Calculated properties

crystal	symmetry	case	theory	result
AgFe5Se2	Cmcm	-	r2SCAN+rVV10	density 6.74 g/cc; E_hull (compound itself excluded from the hull) 93 meV per atom; atomization energy per atom 4.25 eV atom⁻¹; total DOS at the Fermi energy 0.36 per eV per atom
N4WZr2	P2_1	-	r2SCAN meta-GGA	density 8.18 g/cc; atomization energy per atom 6.88 eV atom⁻¹
Cl3O3PSn	P-1	-	r2SCAN meta-GGA	density 2.46 g/cc; E_hull (compound itself excluded from the hull) 10 meV per atom; atomization energy per atom 4.07 eV atom⁻¹
CaSe2Ti	P2/c	-	r2SCAN meta-GGA	density 4.48 g/cc; E_hull (compound itself excluded from the hull) 93 meV per atom; atomization energy per atom 4.67 eV atom⁻¹; total DOS at the Fermi energy 0.20 per eV per atom
Fe3LuScV	P6_3mc	-	r2SCAN meta-GGA	density 7.65 g/cc; E_hull (compound itself excluded from the hull) 39 meV per atom; atomization energy per atom 4.58 eV atom⁻¹; total DOS at the Fermi energy 0.72 per eV per atom
CsInO2	I-42d	-	r2SCAN meta-GGA	density 5.53 g/cc; atomization energy per atom 3.87 eV atom⁻¹
Ba5Fe4KMgO19RbW2	P3m1	-	r2SCAN meta-GGA	density 5.85 g/cc; E_hull (compound itself excluded from the hull) 25 meV per atom; atomization energy per atom 5.59 eV atom⁻¹
BiNb2O7	P-1	-	r2SCAN+rVV10	density 6.70 g/cc; E_hull (compound itself excluded from the hull) 39 meV per atom; atomization energy per atom 6.01 eV atom⁻¹
FeHfNiO5	P-1	-	r2SCAN+U	density 6.68 g/cc; E_hull (compound itself excluded from the hull) 192 meV per atom
CoPd3Se4	P4_2/m	-	r2SCAN meta-GGA	density 7.39 g/cc; E_hull (compound itself excluded from the hull) 82 meV per atom; atomization energy per atom 3.68 eV atom⁻¹
Se3V2	R-3c	-	r2SCAN+rVV10	density 5.68 g/cc; E_hull (compound itself excluded from the hull) 49 meV per atom; atomization energy per atom 4.56 eV atom⁻¹; total DOS at the Fermi energy 0.85 per eV per atom
N2Nb3	Immm	-	r2SCAN meta-GGA	density 8.24 g/cc; E_hull (compound itself excluded from the hull) 96 meV per atom; atomization energy per atom 6.85 eV atom⁻¹; total DOS at the Fermi energy 0.54 per eV per atom
P2RuZr	Pnma	NM calculation	r2SCAN+rVV10	density 6.14 g/cc; atomization energy per atom 5.81 eV atom⁻¹; total DOS at the Fermi energy 0.157 per eV per atom
Ba3P4Sc2	Pnnm	-	r2SCAN meta-GGA	density 3.64 g/cc; E_hull (compound itself excluded from the hull) 86 meV per atom; atomization energy per atom 4.45 eV atom⁻¹
GePtZr	F-43m	-	r2SCAN meta-GGA	density 10.16 g/cc; E_hull (compound itself excluded from the hull) -225 meV per atom; atomization energy per atom 6.20 eV atom⁻¹
BiF3Sc2	P6_3/mmc	-	r2SCAN+rVV10	density 5.88 g/cc; E_hull (compound itself excluded from the hull) 239 meV per atom; atomization energy per atom 5.18 eV atom⁻¹; total DOS at the Fermi energy 0.21 per eV per atom